ordered RhPSe₀.₂₅S₀.₇₅ (R3) by mBJ (remark: doubtful) -> CBM effective mass 1.45 m₀
silver tetrabromomercurate(II) (I-4) by r2SCAN+SOC -> CBM effective mass 0.30 m₀
K₂SBr₆ (Fm-3m) by TPSS -> CBM effective mass 0.38 m₀
LuZnPO (C2/m) by r2SCAN meta-GGA -> CBM effective mass 0.35 m₀
SnZnSSe (R3m) by rev-vdW-DF2 (remark: doubtful) -> CBM effective mass 0.39 m₀
InGa₅Se₅S (Cm) by DFT-LDA -> CBM effective mass 0.11 m₀
RuTlF₆ (R-3m) by r2SCAN meta-GGA -> CBM effective mass 2.48 m₀
InGaWO₆ (P-42₁m) by mBEEF -> CBM effective mass 0.64 m₀
ordered Cd₀.₂₅Zn₀.₇₅S₀.₅Se₀.₅ (Cm) by SOGGA -> CBM effective mass 0.11 m₀
Bi5SbS2Te7 (Cm), sheet, 2 layers by HSE06+D3(BJ) -> CBM effective mass 0.18 m₀
ordered W₀.₅Mo₀.₅O₃ (Pm) by r2SCAN+rVV10 (remark: doubtful) -> CBM effective mass 0.82 m₀
InAlPSb (Cc) by HSE06 hybrid DFT (remark: doubtful) -> CBM effective mass 0.10 m₀
CsK₂Cl₃ (Immm) by r2SCAN meta-GGA -> CBM effective mass 0.45 m₀
Hf₂Pt₂AlSb (I-42d) by HISS+SOC -> CBM effective mass 0.65 m₀
Li₃WO₃F₃ (R3) by r2SCAN meta-GGA (remark: doubtful) -> CBM effective mass 6.80 m₀
indium(II) telluride (R-3m), two-dimensional structure, 2 layers by HSEsol -> CBM effective mass 0.13 m₀
Ba₂CaS₃ (Immm) by TASK (remark: doubtful) -> CBM effective mass 0.46 m₀
SnGeSeTe (Pm) by rev-vdW-DF2 (remark: doubtful: the gap is so narrow that the bands may be inverted) -> CBM effective mass 0.20 m₀
ordered Mg₀.₂₅Cd₀.₅Zn₀.₂₅Te₀.₂₅S₀.₇₅ (Cm) by r2SCAN meta-GGA -> CBM effective mass 0.19 m₀
Ta2RuNiSn2 (I-42d) by HSE12s -> CBM effective mass 0.47 m₀
AlSiS₃ (P-31m) by BEEF-vdW -> CBM effective mass 0.46 m₀
YZnPS (R-3m), two-dimensional structure, 1 layer by DFT-LDA -> CBM effective mass 0.11 m₀
Mg₂Pb₃GeSn₂Se₈ (C2/m) by r2SCAN meta-GGA -> CBM effective mass 0.15 m₀
In₂B₂PAs₃ (Cm) by HSE12s -> CBM effective mass 0.25 m₀